Computed values

substitutional Ge_(1−x)Se_x (Fd-3m, x = 3.12%, [Se] = 1.4×10²¹ cm⁻³), periodically repeated neutral dopants, lattice constants fixed at the undoped r2SCAN values, no SOC, L-point conduction band edge by LAK on r2SCAN geometries (remark: not checked against measurements; a negative gap means that bands overlap; its carriers are neither clearly free nor bound) => computed eigenvalue gap between occupied and empty bands of the doped system on the k-mesh used -0.204 eV
S-doped 4H-SiC (P6₃mc, 1.3×10²¹ cm⁻³, 2.78% of Si sites substituted), ordered neutral dopants, h site next to 4 C, undoped-host r2SCAN lattice, site symmetry Cs, no SOC by r²SCAN (remark: not checked against measurements; another form is close in energy, and other methods may prefer it) => computed eigenvalue gap between occupied and empty bands of the doped system on the k-mesh used 0.862 eV
F-43m InAs with [Cl_As] = 1.1×10²¹ cm⁻³ (6.25% of As sites), periodic array of neutral dopants, at the undoped r2SCAN+rVV10 lattice, site symmetry mm2, no spin-orbit coupling by HSE06 on r2SCAN geometries (remark: not checked against measurements; the host is distorted throughout the cell) => computed eigenvalue gap between occupied and empty bands of the doped system on the k-mesh used 0.841 eV